First-principles data

Crystal, Space group, System, Theory, Result
Co4Pd, R-3m, -, HSE, magnetic moment per atom 1.62 Bohr magnetons per atom
Fe3Pd5, P4/mmm, "(110) surface, 5.7 Å film", GGA-PBEsol, DOS within ~0.2 eV of E_F 0.854 states/eV per atom; largest local spin magnetic moment μ_spin 3.247 μB
TiPdSi, No. 62, "Mg-for-Ti substitution, 1 in every 8 substituted", r²SCAN, calculated E_LUMO − E_HOMO 0.000 eV
Na2LaYTe2S2, No. 10, -, GGA-PBEsol, Debye temperature derived from elastic moduli 239.8 K